Task: estimate the SevenNet-0 (machine-learned potential) result for RuV5W4 (P4/mmm).
Answer: wavenumber of the lowest-lying optical phonon at the Brillouin zone centre (negative if imaginary) 34.32 cm-1

Q: What does vdW-DF3-opt2 give for zirconium replacing lanthanum (3-fold site) in La7Pt2Te2 (Imm2) (1 in 21)?
A: The density of states within about 0.4 eV of the Fermi energy is 1.088 states/eV per atom.

Q: What does LDA give for the (0 1 0) face of Pb5S2SeTe2 (C2/m) (4.4 Å film) (remark: doubtful: it includes the strain energy of another functional's geometry)?
A: The surface energy is 0.4 J m⁻².

Q: What does r2SCAN give for a neutral arsenic vacancy defect (site 2 of 5) in As5Ga7PSb (Cm) (42-atom cell)?
A: The average outward displacement of the defect's nearest neighbors is -0.205 Å and the largest atomic shift in the host crystal is 0.647 Å.